{"formula": "CH₃NC(CH₃)NC(ads) on Co(0001)", "xc": "RPBE//rev-vdW-DF2", "remark": "the same calculation in rev-vdW-DF2 missed its lab check", "formation energy referenced to gas-phase CH₄, NH₃ and H₂ [eV]": 6.23}
{"formula": "SiH3SiH2 adsorbed on Ru/Si-terminated CsCl-type RuSi(110) precovered with 6.2 CO per nm²", "case": "slab cell with a surface area of 0.97 nm²", "xc": "r2SCAN+rVV10//rev-vdW-DF2", "remark": "the same calculation in rev-vdW-DF2 missed its lab check on clean surfaces", "formation energy w.r.t. SiH₄(g) + H₂(g) [eV]": -1.33}
{"formula": "near-interface carbon interstitial in SiO₂/4H-SiC(1-100)", "case": "1.0 Å into the amorphous SiO2 from interface 2, bonded to 1 C + 3 Si at charge +2, bonded to 1 C + 2 Si at charge -2, Fermi level at the VBM of 4H-SiC, against graphite", "xc": "HSE", "remark": "one site in one model; not converged with the cell's size; its depth differs with its charge; not checked against measurements", "defect formation energy in charge state -2 [eV]": 8.89}
{"formula": "low-density a-InGaZnO₄ (5.53 g/cm³) with interstitial O", "case": "where the defect of charge 0 is a peroxide species, first O coordinated to Ga at 1.94 Å and In at 2.19 Å, second to Ga at 2.02 Å and In at 2.14 Å, EF at the bottom of the conduction band, with respect to 1/2 O₂", "xc": "r²SCAN", "remark": "a learned potential made the glass; not checked against measurements, and a related check on crystals missed; a single hole may be bound too weakly; one site in one model", "formation energy in charge state -1 [eV]": -0.10}
{"formula": "CC(C)O(ads) on Ir(100)", "xc": "rev-vdW-DF2", "remark": "this method missed its lab check", "formation energy referenced to gas-phase CH₄, H₂O and H₂ [eV]": 4.51}
{"formula": "CHCHCCHC adsorbed on Co/Si-terminated CoSi2(110)", "xc": "RPBE//rev-vdW-DF2", "remark": "the same calculation in rev-vdW-DF2 missed its lab check", "formation energy w.r.t. CH₄(g) + H₂(g) [eV]": 7.08}
{"formula": "Ni(cyclo[CCHCHCHCH])(CH2CHCH2) adsorbed on Al-terminated NiAl(100)", "xc": "optB88-vdW//rev-vdW-DF2", "remark": "the same calculation in rev-vdW-DF2 missed its lab check; an adsorbate's ring lies on the surface, and has nearly left its metal", "ΔEf (vs. Ni(s), CH₄(g), H₂(g)) [eV]": 6.11}
{"formula": "In_i point defect near the interface of a-HfO₂ on a-InGaZn₄O₇", "case": "0.4 Å into the amorphous HfO2 from interface 1, bonded to 4 O at charge +3, bonded to 3 O at charge +1, Fermi level at the VBM of amorphous InGaZn4O7, against tetragonal In", "xc": "HSE", "remark": "one site in one model; includes a wider rearrangement of the stack; the defect moves or rebonds away from this site; not converged with the cell's size; a hybrid's energy for a metal is a doubtful reference; not checked against measurements", "defect formation energy in charge state +2 [eV]": -2.89, "defect formation energy in charge state +1 [eV]": -0.37}
{"formula": "CHC adsorbed on Rh(111) precovered with 6.0 N per nm²", "case": "1.01 nm² cell", "xc": "optB88-vdW//rev-vdW-DF2", "remark": "the same calculation in rev-vdW-DF2 missed its lab check on clean surfaces; the layer has a lower arrangement that the search missed", "formation energy w.r.t. CH₄(g) + H₂(g) [eV]": 3.39, "ΔE_ads relative to the clean surface (positive = weaker adsorption) [eV]": 0.82}
{"formula": "O vacancy in the interfacial region between Al₂O₃ and the As-terminated In₀.₅Ga₀.₅As(001) substrate", "case": "4.6 Å into the amorphous Al2O3 from interface 2, the lower As-terminated (001) face of In0.5Ga0.5As against Al2O3, at a site bonded to 3 Al, Fermi level at the VBM of In0.5Ga0.5As, against O2 molecules", "xc": "HISS", "remark": "one site in one model; not checked against measurements", "defect formation energy in charge state 0 [eV]": 6.83}
{"formula": "SiClI–NiSi(010) adsorption system (nickel/silicon surface termination, Miller indices in the b < a < c setting)", "xc": "r2SCAN+rVV10//rev-vdW-DF2", "remark": "the same calculation in rev-vdW-DF2 missed its lab check", "formation energy with HCl(g), SiH₄(g), HI(g) and H₂(g) as reference species [eV]": -3.31}
{"formula": "CH2C(CH2)NH2 adsorbed on Al/Cu-terminated η2-CuAl(001) (axes b < c < a)", "xc": "rev-vdW-DF2", "remark": "this method missed its lab check", "formation energy referenced to gas-phase CH₄, NH₃ and H₂ [eV]": 1.75}
{"formula": "CH₂ adsorbed on the CH₃-precovered Si-terminated Mo₃Si(110) surface (7.4 CH₃/nm²)", "case": "slab cell with a surface area of 1.35 nm²", "xc": "r2SCAN+rVV10//rev-vdW-DF2", "remark": "the same calculation in rev-vdW-DF2 missed its lab check on clean surfaces; the layer rearranges into a lower form than its reference", "formation energy w.r.t. CH₄(g) + H₂(g) [eV]": 1.61, "ΔE_ads relative to the clean surface (positive = weaker adsorption) [eV]": 0.63}
{"formula": "CHCC adsorbed on RuAl(110) exposing both Al and Ru atoms", "xc": "rev-vdW-DF2", "remark": "this method missed its lab check", "formation energy w.r.t. CH₄(g) + H₂(g) [eV]": 3.95}
{"formula": "SiHI₂ on the Si-terminated tetragonal WSi₂(112) surface at an initial O coverage of 12.9 atoms/nm²", "case": "slab cell with a surface area of 1.24 nm²", "xc": "r2SCAN+rVV10//rev-vdW-DF2", "remark": "the same calculation in rev-vdW-DF2 missed its lab check on clean surfaces; the surface itself rearranges; may include a further rebuilding of the surface", "formation energy referenced to gas-phase HI, SiH₄ and H₂ [eV]": -2.03}
{"formula": "RhSi", "sg": "Pnma", "case": "neutral Si vacancy", "xc": "optB86b-vdW on r2SCAN geometries", "remark": "not checked against measurements", "defect formation energy with the Si chemical potential set to bulk Si [eV]": 3.06}
{"formula": "HCO* on hfac-precovered Ru(0001) (1.3 hfac/nm²)", "case": "1.59 nm² cell, hfac: hexafluoroacetylacetonate", "xc": "RPBE//rev-vdW-DF2", "remark": "the same calculation in rev-vdW-DF2 missed its lab check on clean surfaces", "formation energy referenced to gas-phase CH₄, H₂O and H₂ [eV]": 1.89}
{"formula": "single Si vacancy in the near-interface region of Si₄O₅N₂ on (001)-oriented Si", "case": "1.0 Å into the Si from interface 1, at a site bonded to 1 O + 3 Si, Fermi level at the VBM of Si, against Si", "xc": "HSE", "remark": "one site in one model; not checked against measurements", "defect formation energy in charge state +1 [eV]": 2.70, "defect formation energy in charge state 0 [eV]": 3.10}
{"formula": "cyclic CCH₂CH₂CHCCHCH₂CH adsorbed on the Pt(111) surface", "xc": "rev-vdW-DF2", "remark": "this method missed its lab check", "formation energy w.r.t. CH₄(g) + H₂(g) [eV]": 6.80}
{"formula": "AlH on Al/Cu-terminated θ-CuAl₂(101)", "xc": "optB88-vdW//rev-vdW-DF2", "remark": "the same calculation in rev-vdW-DF2 missed its lab check", "formation energy with respect to solid Al and gas-phase H₂ [eV]": 0.04}
{"formula": "Zr(N(CH3)2) adsorbed on Al-terminated D023-ZrAl3(110)", "xc": "rev-vdW-DF2", "remark": "this method missed its lab check", "formation energy ΔEf with respect to solid zirconium and gaseous CH₄, NH₃ and H₂ [eV]": 0.86}
{"formula": "V_O in a-SnO₂", "case": "averaged over sites, EF = CBM, ½O₂ reference", "xc": "HISS", "remark": "a learned potential made the glass; not checked against measurements; some of its traps are shallow in r2SCAN, and may ionise in a larger cell; at some sites another trap is over 1 eV lower", "formation energy in charge state 0 [eV]": 3.57}
{"formula": "H interstitial near the HfO₂–Ge(001) interface", "case": "3.9 Å into the Ge from interface 1, the upper (001) face of Ge against HfO2, bonded to 1 Ge at charge +1, bonded to 1 Ge at charge -1, Fermi level at the VBM of Ge, against H2 molecules", "xc": "r²SCAN", "remark": "one site in one model; not checked against measurements", "defect formation energy in charge state 0 [eV]": 1.40}
{"formula": "N adatom on Mo(110) precovered with 2.9 (CH₃)₃CN per nm²", "case": "slab cell with a surface area of 1.75 nm²", "xc": "rev-vdW-DF2", "remark": "this method missed its lab check on clean surfaces", "formation energy w.r.t. NH₃(g) + H₂(g) [eV]": -1.03}
{"formula": "O interstitial near the SiO₂–Si(110) interface", "case": "1.2 Å into the Si from interface 2, bonded to 2 Si when charged 0 and to 2 Si when charged -2, Fermi level set to the Si valence-band maximum, relative to O₂ molecules", "xc": "r²SCAN", "remark": "one site in one model; not checked against measurements", "defect formation energy in charge state 0 [eV]": -3.73}
{"formula": "Ir(PF3) adsorbed on Si-terminated IrSi(011) (axes b < a < c) precovered with 10.2 P per nm²", "case": "1.57 nm² cell", "xc": "rev-vdW-DF2", "remark": "this method missed its lab check on clean surfaces", "formation energy ΔEf with respect to solid iridium and gaseous HF, PH₃ and H₂ [eV]": -2.78, "ΔE_ads relative to the clean surface (positive = weaker adsorption) [eV]": -0.37}
{"formula": "near-interface hydrogen interstitial in Al₂O₃/4H-SiC(0001)", "case": "4.6 Å into the amorphous Al2O3 from interface 2, the C face, (000-1), of 4H-SiC against Al2O3, bonded to 1 O at charge +1, bonded to 1 O at charge -1, Fermi level at the VBM of 4H-SiC, against H2 molecules", "xc": "HISS", "remark": "one site in one model; not converged with the cell's size; not checked against measurements", "defect formation energy in charge state +1 [eV]": -0.96}
{"formula": "H_i point defect near the interface of a-HfO₂ on a-In₂O₃", "case": "depth 2.1 Å from interface 1 into amorphous HfO₂, bonded to 1 O (charge +1), to 2 Hf + 1 In (charge -1), EF at VBM(a-In₂O₃), relative to gas-phase H₂ molecules", "xc": "r²SCAN", "remark": "one site in one model; not checked against measurements", "defect formation energy in charge state +1 [eV]": -2.49}
{"formula": "interstitial H in the near-interface region of the Al₂O₃/Al₀.₂₅Ga₀.₇₅N(0001) system", "case": "4.8 Å into a-Al₂O₃ from interface 1, Ga-face Al₀.₂₅Ga₀.₇₅N(0001)/a-Al₂O₃, bonded to 1 O for q = +1, to 1 Al for q = -1, EF = VBM of Al₀.₂₅Ga₀.₇₅N, relative to H₂ molecules", "xc": "r²SCAN", "remark": "one site in one model; the H stays a proton, with its electrons on the stack's own atoms; not checked against measurements", "defect formation energy in charge state 0 [eV]": 2.00}
{"formula": "V_Ga near the SiO₂/Al₀.₂₅Ga₀.₇₅N interface on the polar faces of Al₀.₂₅Ga₀.₇₅N", "case": "3.9 Å into the Al0.25Ga0.75N from interface 2, the N face, (000-1), of Al0.25Ga0.75N against SiO2, at a site bonded to 4 N, Fermi level at the VBM of Al0.25Ga0.75N, against α-Ga", "xc": "r²SCAN", "remark": "one site in one model; not checked against measurements", "defect formation energy in charge state 0 [eV]": 7.42, "defect formation energy in charge state -1 [eV]": 8.44}
{"formula": "an O vacancy in amorphous In-Ti oxide (In:Ti = 5:1)", "case": "mean over sites, Fermi level at the conduction band minimum, against ½O2", "xc": "DD-PBE0", "remark": "a learned potential made the glass; not checked against measurements; single trapped electrons weren't searched, and may be lower in hybrids; some of its traps are shallow in r2SCAN, and may ionise in a larger cell", "formation energy in charge state 0 [eV]": 3.41}
{"formula": "In_Hf near the a-HfO₂/a-InGa₃Zn₂O₈ interface", "case": "located 5.7 Å from interface 2 within amorphous HfO₂, 7 O nearest neighbours, EF at VBM(a-InGa₃Zn₂O₈), μ referenced to tetragonal In, hcp Hf", "xc": "HSE", "remark": "one site in one model; a hybrid's energy for a metal is a doubtful reference; not checked against measurements", "defect formation energy in charge state 0 [eV]": 8.23}